DFT results

PtCd3Se3Te [P4/mmm] was studied in r²SCAN, where its density equals 8.183 g/cm³, its mean distance to the nearest neighbour equals 2.806 Å, its lattice constant a equals 5.695 Å, its lattice constant c equals 5.612 Å and its mean distance from the Cd site to its 6 nearest neighbours equals 2.834 Å.